Calculated properties

| formula | space group | case | theory | remark | result |
|---|---|---|---|---|---|
| Cu3S3TaTe | R3m, rhombohedral | - | r²SCAN | signs depend on the cell's orientation | piezoelectric stress coefficient (e15) -0.06 C/m²; piezoelectric stress coefficient (e22) -0.11 C/m²; piezoelectric stress coefficient (e31) -0.12 C/m²; piezoelectric stress coefficient (e33) -0.01 C/m² |
| SrTe2 | I4/mcm | holes | r²SCAN + SOC | The undoped crystal's own electrons and holes change the coefficient by 10 μV/K or more up to 10¹⁸ per cm³ at 600 K and up to 10¹⁹ at 900 K, and the second set's often at heavier doping and lower temperature too. Those values, of which some even have their sign reversed, hang on the gap, and on giving electrons and holes the same relaxation time. r2SCAN usually makes a gap too narrow. HSE06 gives these bands a gap of 0.84 eV | highest power factor over relaxation time (300 K) 3.6 ×10¹⁰ W/(m K² s); highest power factor over relaxation time (600 K) 10 ×10¹⁰ W/(m K² s); highest power factor over relaxation time (900 K) 19 ×10¹⁰ W/(m K² s) |
| Ga2Mn3SiTb3 | P-62m, hexagonal | - | r²SCAN | - | mean phonon frequency (Tb) 101 cm-1; mean phonon frequency (Mn) 151 cm-1; mean phonon frequency (Ga) 152 cm-1; mean phonon frequency (Si) 246 cm-1 |
| Cl8K2Mn3 | C2/m, monoclinic | - | r²SCAN+U+rVV10 | - | highest phonon frequency 287 cm-1; highest longitudinal phonon frequency at gamma 287 cm-1; mean phonon frequency 150 cm-1; Debye temperature of the mean phonon frequency 288 K; widest phonon gap 0 cm-1; zero point energy 27.9 meV/atom |
| GeIn2Li2S6 | Cc, monoclinic | - | r²SCAN | - | electron Frohlich coupling 1.36; electron polaron binding 47 meV; electron polaron mass 0.57 m_e; hole Frohlich coupling 2.14; hole polaron binding 76 meV; hole polaron mass 1.7 m_e |
| BaGdO2 | R-3m, rhombohedral | - | r²SCAN | - | rms displacement at 298 K (Ba, c) 0.078 Å; rms displacement at 298 K (Ba, perpendicular to c) 0.077 Å; rms displacement at 298 K (Gd, c) 0.079 Å; rms displacement at 298 K (Gd, perpendicular to c) 0.063 Å; rms displacement at 298 K (O, c) 0.083 Å; rms displacement at 298 K (O, perpendicular to c) 0.083 Å |
| P14SnZn | Pnma, orthorhombic | - | r²SCAN + SOC | The undoped crystal's own electrons and holes change the coefficient by 10 μV/K or more up to 10¹⁸ per cm³ at 900 K, and the second set's often at heavier doping and lower temperature too. Those values hang on the gap, and on giving electrons and holes the same relaxation time. r2SCAN usually makes a gap too narrow. In the DFT code and without spin-orbit coupling, HSE06 gives these bands a gap of 1.88 eV | undoped Seebeck coefficient (900 K) -406 μV/K |
| AsInSeSn | P3m1, trigonal | - | r²SCAN+rVV10 | without LO-TO splitting | highest zone-center phonon frequency 232 cm-1 |
| Mo2SSe3 | P3m1, trigonal | - | r²SCAN and r²SCAN+rVV10 | - | electronic permittivity 12.7; ionic permittivity 0.27; refractive index 3.56; birefringence 1.408; reflectance below the gap 0.315; electronic polarisability 22.8 Å³ per formula unit |
| Bi3ScSe6 | P2_1/m, monoclinic | - | r²SCAN+rVV10 and r²SCAN | - | strongest infrared line 119 cm-1; strongest infrared line's intensity 746 km/mol; total infrared intensity 4717 km/mol; highest polar longitudinal frequency 230 cm-1 |
| actinium oxychloride | P4/nmm, tetragonal | - | r²SCAN | - | electron Frohlich coupling 2.53; electron polaron binding 111 meV; electron polaron mass 0.88 m_e; mean longitudinal polar phonon 43 meV |
| Ag2BaS3SeSi | P1, triclinic | - | r²SCAN | - | highest polar longitudinal frequency 534 cm-1 |
| D019 MoRh3 | - | - | r²SCAN | - | phonon energy below which half of the resistivity at 77 K lies 20 meV |
| α-cuprous aluminum chloride | - | hole-type charge carriers | r²SCAN + SOC | The holes are so heavy that they may hop rather than move in bands, which the calculation assumes | Seebeck coefficient at 900 K (doping 1e+18 per cm³) 866 μV/K; Seebeck coefficient at 900 K (doping 1e+19 per cm³) 668 μV/K; Seebeck coefficient at 900 K (doping 1e+20 per cm³) 470 μV/K; Seebeck coefficient at 900 K (doping 1e+21 per cm³) 273 μV/K |
| Be2Si2AsP3 | C2 | at 300 K | r²SCAN | - | frequency below which heat is carried in 100 nm grains (50%) 127 cm-1; frequency below which heat is carried in 100 nm grains (90%) 232 cm-1 |
| CaPd2Ge2 | I4/mmm | - | r²SCAN | - | resistivity rise at 300 K 0.35 % per K; resistivity at 77 K 4.7 μΩ cm; resistivity of 8nm wire along best of three axes at 300 K 29 μΩ cm; current weighted mean free path at 300 K 5.2 nm; Drude lifetime at 300 K 6.8 fs; electronic thermal conductivity by Wiedemann Franz at 300 K 31 W/(m K) |